Computed values

formula & case & method & remark & A$_{iso}$(³³S) [MHz] & b(³³S) [A∥ = a + 2b] [MHz] \\
\hline
monoclinic hafnium oxide & $\mathrm{Al_{Hf}}$-$\mathrm{S_{O}}$ complex, charge 0, spin 1/2, on the O site with 3 Hf at a mean 2.08 Å, about C1 symmetry, nucleus: S with 1 Al at 2.25 Å, 1 O at 2.28 Å and 3 Hf at 2.56 to 3.02 Å, part of the defect and with the most spin & HSE & this charge is never the stable one; the isotropic part lacks core polarization & 54.7 & 48.3 \\
cubic diamond (carbon) & $\mathrm{S_{C}}$ defect, charge -1, spin 1/2, about C2v symmetry, nucleus: S with 4 C at 1.71 to 1.80 Å, part of the defect and with the most spin & DD-PBE0 on HSE06 geometries & probably depends on the cell's size; the isotropic part lacks core polarization & 16.7 & 24.3 \\
beta-gallium oxide & $\mathrm{S_{O}}$-$\mathrm{V_{Ga}}$ complex, charge 0, spin 1/2, on the Ga site with 4 O at a mean 1.84 Å and the O site with 3 Ga at a mean 1.87 Å, about C1 symmetry, nucleus: S with 1 O at 1.60 Å and 1 Ga at 2.30 Å, part of the defect and with the most spin & r2SCAN on HSE06 geometries & a lower, rearranged state exists; the isotropic part lacks core polarization & 147 & 58.9 \\